[r²SCAN with semicore states] amorphous InGaZnO4 with a low mass density of 5.53 g cm⁻³, Ga atom (bonded to 4 O at 1.80 to 1.85 Å), defect-free, quenched sample 7 (remark: such values missed their lab check; a learned potential made the glass): C_Q (e²qQ/h) of ⁷¹Ga = 16.0 MHz